Calculated properties

1. amorphous InGaZnO_x (In/Ga/Zn molar ratio 1/2/1), In atom (neighbours O at 2.14, 2.27, 2.28, 2.33 and 2.33 Å; H at 1.79 and 2.40 Å; nearest metal Ga at 3.05 Å; 1.79 Å from the defect) at an O vacancy holding two H (charge 0; as two H on metals; the missing O was bonded to 1 In, 2 Ga and 1 Zn; nearest metals Zn at 1.9 Å, Ga at 2.0 Å, In at 2.2 Å, Ga at 3.0 Å and Ga at 3.2 Å): LAK ΔSCF on r²SCAN geometries (remark: not checked against measurements; a learned potential made the glass; includes a lasting rearrangement of the glass) indium 3d core-level binding energy minus its mean value in the film without defects -0.12 eV
2. a-InGaZnO4 at a low density of 5.53 g/cm³, In atom (with a share of the trapped electrons; neighbours O at 2.15, 2.17, 2.18 and 2.52 Å; nearest metal In at 2.77 Å; 2.07 Å from the defect) at an O vacancy holding one H (charge -1; as H on metal; the missing O was bonded to 2 In and 1 Ga; nearest metals In at 1.4 Å, In at 2.1 Å, Ga at 2.7 Å, Ga at 3.2 Å and Zn at 3.2 Å): LAK ΔSCF on r²SCAN geometries (remark: not checked against measurements; a learned potential made the glass; it may ionize in a larger cell; metals trap two of the electrons, and in HSE06 such forms are almost never as stable as charge +1; without the cell's charged background, about 0.2 eV higher per unit of positive charge) indium 3d core-level binding energy minus its mean value in the film without defects -0.55 eV
3. amorphous InGaZnO_x (In/Ga/Zn molar ratio 2/1/2), In atom (neighbours O at 2.03, 2.06, 2.08 and 2.08 Å; nearest metal Zn at 3.03 Å), sample 4, generated by quenching, no defect introduced: HSE06 ΔSCF on r²SCAN geometries (remark: not checked against measurements; a learned potential made the glass) indium 3d core-level binding energy minus its mean value in the film without defects 0.16 eV
4. amorphous InGaZnO_x (In/Ga/Zn molar ratio 4/2/3), In atom (with a share of the trapped electrons; neighbours O at 2.10, 2.11 and 2.16 Å; nearest metal Zn at 2.65 Å; 2.86 Å from the defect) at interstitial H (charge -1; as a hydroxyl; nearest metals In at 2.6 Å, In at 2.8 Å, Zn at 2.8 Å, In at 2.9 Å and Zn at 3.0 Å): HSE06 ΔSCF on r²SCAN geometries (remark: not checked against measurements; a learned potential made the glass; it may ionize in a larger cell; metals trap two of the electrons, and in HSE06 such forms are almost never as stable as charge +1; without the cell's charged background, about 0.2 eV higher per unit of positive charge) indium 3d core-level binding energy minus its mean value in the film without defects -0.90 eV
5. InP, P vacancy (V_P), charge -1, atom: In with 4 P at 2.55 to 2.58 Å, 5.0 Å from the defect: r²SCAN ΔSCF (remark: such values missed their lab check, which had only other elements; one k-point can split like atoms by about 0.3 eV) change in indium 3d binding energy from its perfect-crystal value -0.30 eV, initial-state contribution to the In 3d core-level shift relative to the perfect crystal -0.29 eV, final-state term of the In 3d CLS (referenced to the defect-free bulk) -0.01 eV
6. amorphous InGaZnO_x (In/Ga/Zn molar ratio 3/2/1), metal with a share of the trapped electrons at interstitial H (charge -1; with two electrons trapped on metals): HSE06 ΔSCF on r²SCAN geometries (remark: not checked against measurements; a learned potential made the glass; without the cell's charged background, about 0.2 eV higher per unit of positive charge; some sites may ionize in a larger cell; most sites include a lasting rearrangement of the glass; most sites are probably less stable than at charge +1) average In 3d binding energy shift for 15 sites occupied by In, with respect to the In average in the defect-free film -0.41 eV, lowest shift in In 3d core-electron binding energy (ΔCEBE) among 15 indium sites, measured from the indium mean in the defect-free film -0.96 eV, highest In 3d core-level shift among 15 In sites, relative to the mean In 3d binding energy of the defect-free film -0.05 eV, ΔE_B(In 3d) relative to the In average in the defect-free film (mean of the 8 sites coordinated to 4 O) -0.47 eV, ΔE_B(In 3d) relative to the In average in the defect-free film (mean of the 4 sites coordinated to 5 O) -0.39 eV
7. amorphous ternary oxide containing indium and gallium in a mole ratio of 1 to 5, In atom (neighbours O at 2.07, 2.12, 2.13, 2.14, 2.26 and 2.64 Å; nearest metal Ga at 3.03 Å; 2.43 Å from the defect) at interstitial H (charge +1; as a hydroxyl; nearest metals In at 2.4 Å, Ga at 2.5 Å, In at 2.6 Å, Ga at 3.0 Å and Ga at 3.4 Å): r²SCAN ΔSCF (remark: not checked against measurements; a learned potential made the glass; without the cell's charged background, about 0.2 eV higher per unit of positive charge) indium 3d core-level binding energy minus its mean value in the film without defects 0.00 eV
8. amorphous InGaZnO_x (In/Ga/Zn molar ratio 2/1/1), In atom (neighbours O at 2.08, 2.11, 2.11, 2.14 and 2.34 Å; nearest metal In at 3.30 Å; 2.76 Å from the defect) at interstitial H (charge +1; as a hydroxyl; nearest metals Ga at 2.4 Å, In at 2.7 Å, In at 2.8 Å, Ga at 2.9 Å and Zn at 3.0 Å): r²SCAN ΔSCF (remark: not checked against measurements; a learned potential made the glass; without the cell's charged background, about 0.2 eV higher per unit of positive charge) indium 3d core-level binding energy minus its mean value in the film without defects -0.01 eV
9. amorphous InGaZnO_x (In/Ga/Zn molar ratio 1/1/2), In atom (neighbours O at 2.10, 2.14, 2.19, 2.20, 2.22 and 2.30 Å; nearest metal Zn at 2.96 Å), sample 1, generated by quenching, no defect introduced: LAK ΔSCF on r²SCAN geometries (remark: not checked against measurements; a learned potential made the glass) indium 3d core-level binding energy minus its mean value in the film without defects -0.32 eV
10. SiO2 on InGaZnO4 (both amorphous), In atom (bonded to 4 O at 2.00 to 2.12 Å; 1.9 Å into the amorphous InGaZnO4 from the interface) in a stack: r²SCAN ΔSCF on HSE06 geometries (remark: atoms' shifts narrowly missed their lab check; one small model of the interface) In 3d XPS peak shift towards higher binding energy from the average position inside the amorphous InGaZnO4 0.47 eV
11. amorphous In-Ga-Zn oxide (In:Ga:Zn = 3:1:2), In atom (with a share of the trapped electrons; neighbours O at 2.11, 2.19, 2.27 and 2.34 Å; nearest metal Zn at 2.88 Å; 1.99 Å from the defect) at an O vacancy (charge 0; the missing O was bonded to 2 In and 2 Zn; nearest metals Zn at 1.7 Å, In at 2.0 Å, Zn at 2.3 Å, In at 2.5 Å and In at 3.2 Å): r²SCAN ΔSCF (remark: not checked against measurements; a learned potential made the glass; it may ionize in a larger cell) indium 3d core-level binding energy minus its mean value in the film without defects -0.54 eV
12. amorphous InGaZnO_x (In/Ga/Zn molar ratio 10/1/1), In atom (neighbours O at 2.09, 2.13, 2.15, 2.23 and 2.27 Å; H at 1.98 Å; nearest metal In at 3.12 Å; 1.98 Å from the defect) at interstitial H (charge -1; as H on metal; nearest metals In at 2.0 Å, In at 2.0 Å, In at 2.5 Å, In at 3.0 Å and Zn at 3.1 Å): HSE06 ΔSCF on r²SCAN geometries (remark: not checked against measurements; a learned potential made the glass; usually not the lowest form at this charge; without the cell's charged background, about 0.2 eV higher per unit of positive charge) indium 3d core-level binding energy minus its mean value in the film without defects -0.42 eV
13. amorphous ternary oxide containing indium and zinc in a mole ratio of 1 to 1, In atom (neighbours O at 2.07, 2.14, 2.20 and 2.21 Å; H at 1.81 Å; nearest metal Zn at 2.94 Å; 1.81 Å from the defect) at interstitial H (charge -1; as H on metal; nearest metals In at 1.8 Å, Zn at 2.3 Å, Zn at 2.6 Å, Zn at 2.7 Å and In at 3.2 Å): LAK ΔSCF on r²SCAN geometries (remark: not checked against measurements; a learned potential made the glass; usually not the lowest form at this charge; without the cell's charged background, about 0.2 eV higher per unit of positive charge) indium 3d core-level binding energy minus its mean value in the film without defects -0.47 eV
14. amorphous InGaZnO_x (In/Ga/Zn molar ratio 1/4/1), In atom (with a share of the trapped electrons; neighbours O at 2.11, 2.14, 2.15, 2.31 and 2.51 Å; nearest metal In at 2.92 Å; 2.91 Å from the defect) at interstitial H (charge -1; as a hydroxyl; nearest metals Ga at 2.4 Å, Zn at 2.6 Å, In at 2.8 Å, In at 2.9 Å and Ga at 3.2 Å): LAK ΔSCF on r²SCAN geometries (remark: not checked against measurements; a learned potential made the glass; metals trap two of the electrons, and in HSE06 such forms are almost never as stable as charge +1; without the cell's charged background, about 0.2 eV higher per unit of positive charge) indium 3d core-level binding energy minus its mean value in the film without defects -0.63 eV
15. amorphous In-Zn oxide (In:Zn = 1:2), In atom (with a share of the trapped electrons; neighbours O at 2.14, 2.19, 2.31 and 2.33 Å; nearest metal Zn at 2.87 Å; 5.55 Å from the defect) at interstitial H (charge -1; as a hydroxyl; nearest metals Zn at 2.4 Å, Zn at 2.5 Å, In at 2.6 Å, In at 2.6 Å and In at 2.8 Å): LAK ΔSCF on r²SCAN geometries (remark: not checked against measurements; a learned potential made the glass; it may ionize in a larger cell; metals trap two of the electrons, and in HSE06 such forms are almost never as stable as charge +1; includes a lasting rearrangement of the glass; without the cell's charged background, about 0.2 eV higher per unit of positive charge) indium 3d core-level binding energy minus its mean value in the film without defects -0.48 eV
16. amorphous InGaZnO_x (In/Ga/Zn molar ratio 1/3/2), In atom (neighbours O at 2.05, 2.10 and 2.20 Å; H at 1.79 and 1.99 Å; nearest metal Zn at 3.08 Å; 1.58 Å from the defect) at an O vacancy holding two H (charge 0; as two H on metals; the missing O was bonded to 2 In, 1 Ga and 1 Zn; nearest metals In at 1.6 Å, Ga at 1.8 Å, Zn at 2.7 Å, In at 3.3 Å and Ga at 3.8 Å): HSE06 ΔSCF on r²SCAN geometries (remark: not checked against measurements; a learned potential made the glass; the structure isn't a minimum in HSE06; includes a lasting rearrangement of the glass) indium 3d core-level binding energy minus its mean value in the film without defects 0.31 eV